DFT results

amorphous InGaZnO4 cooled from the melt at 270 K/ps, H atom (neighbours Ga at 1.58 Å (which has 3 O); nearest O at 2.64 and 2.71 Å) at an O vacancy holding one H (charge -1; as H on metal; the missing O was bonded to 2 In and 2 Ga; nearest metals Ga at 2.1 Å, In at 2.4 Å, Ga at 2.4 Å, In at 2.8 Å and In at 3.2 Å)
functional: r2SCAN
remark: such values missed their lab check, which had only other elements; a learned potential made the glass; it may ionize in a larger cell; metals trap two of the electrons, and in HSE06 such forms are almost never as stable as charge +1; includes a lasting rearrangement of the glass
²H C_Q: 0.069 MHz
quadrupolar asymmetry: 0.09